DFT results

SnCo<sub>2</sub>Fe (P4/mmm), (001) plane strained biaxially by -1.6% by DFT (r2SCAN) → theoretical band gap 0.0 eV
Zn<sub>4</sub>CuIr<sub>3</sub> (Cmcm) by BEEF-vdW → density of states within about 0.4 eV of the Fermi level 0.421 states/eV per atom